First-principles data

Al-doped anatase TiO₂ with 2 Al substituting for Ti and 1 oxygen vacancy per 16 formula units, lowest-energy config. found, stress = 0, SG P2/m by r²SCAN+rVV10 (remark: not checked against measurements; its symmetry isn't settled) => O contribution to the valence band maximum 0.97, fractional contribution of titanium to the conduction band edge 0.97